MS-PBEl gives TaFePd14 (P4/mmm) a mean density of states in a window of roughly ±0.4 eV centred on EF of 0.967 states/eV per atom, a spin polarization around the Fermi energy of -10.57 % and a largest single-site spin moment (m_max) of 3.471 μ_B.

vdW-DF3-opt1 predicts that Y2Ni4ZnGe3 (C222) has a mean density of states in a window of roughly ±0.4 eV centred on EF of 0.672 states/eV per atom.

LDA predicts that an Ag-on-Ni substitution (Ag_Ni) (site 4 of 5) in CoPd2Ni5 (R3m) (20% Ag) has a mean density of states in a window of roughly ±0.4 eV centred on EF of 1.380 states/eV per atom, a spin polarization around the Fermi energy of -55.46 %, a total spin magnetic moment of the cell of 4.569 μ_B and a largest single-site spin moment (m_max) of 1.742 μ_B.

N12 predicts that a neutral Hf vacancy (V_Hf) in HfZr5N6 (P-6m2) (48-atom cell) has a mean density of states in a window of roughly ±0.4 eV centred on EF of 0.274 states/eV per atom.

HSE06 gives YPb3 (Pm-3m) a mean density of states in a window of roughly ±0.4 eV centred on EF of 0.522 states/eV per atom.

HSE12s predicts that Ba4PtAg2 (P-1) has a mean density of states in a window of roughly ±0.4 eV centred on EF of 0.547 states/eV per atom.

r²SCAN+D3(BJ) gives gamma-Nb4N3 a mean density of states in a window of roughly ±0.4 eV centred on EF of 0.371 states/eV per atom.

PBEsol gives TiCo6Al (P4/mmm) a mean density of states in a window of roughly ±0.4 eV centred on EF of 1.315 states/eV per atom, a spin polarization around the Fermi energy of -56.16 % and a largest single-site spin moment (m_max) of 1.377 μ_B.

PBEsol predicts that a N-on-S substitution (N_S) (site 2 of 2) in BaHf4S8 (R-3m) (1 in 16) has a mean density of states in a window of roughly ±0.4 eV centred on EF of 0.282 states/eV per atom.

r2SCAN predicts that a N-on-O substitution (N_O) (site 11 of 12) in Fe9Al15O32 (C2/m) (1 in 32) (remark: not the ground state) has a mean density of states in a window of roughly ±0.4 eV centred on EF of 0.218 states/eV per atom, a spin polarization around the Fermi energy of -99.99 %, a total spin magnetic moment of the cell of 38 μ_B and a largest single-site spin moment (m_max) of 3.661 μ_B.

HISS gives a neutral Rh vacancy (V_Rh) in CaRh3Sn2 (P6mm) (36-atom cell) a mean density of states in a window of roughly ±0.4 eV centred on EF of 0.327 states/eV per atom.

HSE03 predicts that a neutral Hf-on-Zn antisite (site 3 of 3) in Hf6CuZn5 (C2/m) (24-atom cell) has a mean density of states in a window of roughly ±0.4 eV centred on EF of 0.766 states/eV per atom.